Crystal  Space group  Theory  Calculated band gap [eV]
CrAs$_3$  Im$\bar{3}$, cubic  HSE06  0.0
MnTiF$_6$  Fm$\bar{3}$m, cubic  GW (G0W0 from r2SCAN)  5.1